CdIn$_2$S$_2$Se$_2$ (C2, #5), Pb$_{In}$ (site 1 of 2), 1 out of 10 by PET-OMat-S (machine-learned potential) → substitution energy 1.3 eV
NiIn$_2$Te$_4$ (I-4, #82), Cu$_{Ni}$, 1 out of 5 by HSE (remark: doubtful: the cells may be in different spin or electronic states, so their differences needn't come from the stated change) → substitution energy -1.3 eV
Au$_7$Al$_3$ (P6$_3$mc, #186), Hg$_{Al}$, 1 out of 12 by r²SCAN → substitution energy 1.2 eV
Pt$_2$Al$_3$ (P-3m1, #164), Ta$_{Pt}$, 1 out of 18 by MACE-MPA-0 (machine-learned potential) → substitution energy 3.8 eV
BaTiV$_2$O$_8$ (P-3m1, #164), Br$_{O}$ (1-fold site), 1 out of 24 by r²SCAN → substitution energy 2.0 eV
Ca$_2$Zn$_2$In (P4/mbm, #127), Sn$_{In}$, 1 out of 6 by DFT-LDA (remark: doubtful: it includes the strain energy of another functional's geometry) → substitution energy -0.2 eV
GaGeO3 (P-31m), Al substituting for Ga, 1 in 6 by MS2 (remark: doubtful: it includes the strain energy of another functional's geometry) → substitution energy -3.2 eV
YRuP (P-62m, #189), Co$_{Ru}$, 1 out of 9 by DFT-LDA (remark: doubtful: it includes the strain energy of another functional's geometry) → substitution energy 0.5 eV
RaSrHfSnO$_6$ (F-43m, #216), K$_{Ra}$, 1 out of 4 by PET-MAD-S 1.6 (machine-learned potential) → substitution energy 2.4 eV
ZnIn$_7$ (Fm-3m, #225), Ni$_{Zn}$, 1 out of 4 by GGA-PBEsol (remark: doubtful) → substitution energy 0.5 eV
InAl$_2$BP$_4$ (Pm, #6), Sn$_{P}$ (site 4 of 4), 1 out of 16 by r²SCAN → substitution energy 1.0 eV
Ti$_3$InAl$_2$ (P4/mmm, #123), vanadium replacing titanium (next to 8 Al and 4 Ti), 1 out of 12 by r²SCAN+SOC → substitution energy 0.5 eV
SbPbF7 (P-1), In substituting for Pb, 1 in 4 by DFT-LDA (remark: doubtful: it includes the strain energy of another functional's geometry) → substitution energy 1.5 eV
La$_6$Sn$_2$NO (Fm-3m, #225), Al$_{Sn}$, 1 out of 8 by PET-OMat-S (machine-learned potential) → substitution energy 1.1 eV
Ta$_3$B$_2$ (P4/mbm, #127), Fe$_{Ta}$ (12-fold site), 1 out of 18 by PET-OMat-S (machine-learned potential) → substitution energy 0.4 eV
TiNb2Mo3 (P4/mmm), Cr substituting for Nb, 1 in 8 by HSE (remark: doubtful: it includes the strain energy of another functional's geometry) → substitution energy 1.6 eV
Hg$_5$SeTe$_4$ (I-4, #82), Ga$_{Hg}$ (next to 4 Te), 1 out of 15 by HSE → substitution energy 0.2 eV
anti-K2NiF4-type Ca$_4$Bi$_2$O, As$_{Bi}$, 1 out of 10 by PET-MAD-S 1.6+D3(BJ) (machine-learned potential) → substitution energy -0.7 eV
Sb2AsS2 (C2/m), Al substituting for Sb (3-fold site), 1 in 12 by rVV10 → substitution energy -0.1 eV
MgLa$_2$CoC (P4/mmm, #123), Al$_{Co}$, 1 out of 6 by GGA-PBEsol → substitution energy 0.1 eV
hexagonal zinc telluride (P6$_3$mc, #186), Ta$_{Zn}$, 1 out of 18 by HSE (remark: doubtful: it includes the strain energy of another functional's geometry) → substitution energy 3.6 eV
PdCu$_6$ (R-3m, #166), Zn$_{Cu}$ (site 3 of 3), 1 out of 24 by PET-OMat-S (machine-learned potential) → substitution energy -0.4 eV
Sr$_2$Ga$_3$Al$_5$ (C222, #21), Ni$_{Al}$ (site 2 of 4), 1 out of 15 by r²SCAN → substitution energy -0.5 eV
MoAl$_5$ (C2/c, #15), Y$_{Mo}$, 1 out of 6 by r²SCAN → substitution energy 1.6 eV
TaGe2 (P3212), Pb substituting for Ge, 1 in 18 by AM05 (remark: doubtful: it includes the strain energy of another functional's geometry) → substitution energy 2.1 eV
Sr2IrAuC (P4/mmm), Ba substituting for Sr, 1 in 12 by r²SCAN → substitution energy 0.2 eV
Sr$_3$CaRu$_2$O$_9$ (P2$_1$/c, #14), Ba$_{Sr}$ (site 3 of 3), 1 out of 12 by HSE (remark: not the ground state; doubtful: it includes the strain energy of another functional's geometry) → substitution energy 0.1 eV
1T-tantalum disulfide, Se$_{Ta}$, 1 out of 9 by r²SCAN+D3(BJ) → substitution energy 4.5 eV
BaGa$_3$Al$_4$ (P4/mmm, #123), La$_{Ba}$, 1 out of 4 by GGA-PBEsol → substitution energy -0.2 eV
ZnGa2S4 (P-42m), P substituting for S, 1 in 16 by SevenNet-l3i5+D3(BJ) (machine-learned potential) → substitution energy 1.9 eV
gallium(II) sulfide (R-3m, #166), Sb$_{S}$, 1 out of 26 by MS-PBEl (remark: doubtful: it includes the strain energy of another functional's geometry) → substitution energy 2.5 eV
Y$_3$Zn$_2$Ga$_4$ (C2/m, #12), Cd$_{Ga}$ (next to 2 Ga and 1 Zn), 1 out of 12 by GGA-PBEsol → substitution energy 0.8 eV